Simulation summary

Rh(111) precovered with 5.7 NH/nm² and bearing adsorbed Rh(C2H4)2(acac), 1.57 nm² cell, acac: acetylacetonate / RPBE//rev-vdW-DF2 (remark: the same calculation in rev-vdW-DF2 missed its lab check on clean surfaces; it may split as it lands; it binds differently on the clean surface) / ΔE_ads relative to the clean surface (positive = weaker adsorption): -0.08 eV